First-principles data

According to PBEsol, FrAsSe3 in P2_1, No. 4 has a cell volume per atom of 34 Å3/atom.
According to PBEsol, ordered Cd0.4Zn0.6O in R-3m, No. 166 has a D(E) averaged from about 0.4 eV below to about 0.4 eV above EF of 0.207 states/eV per atom.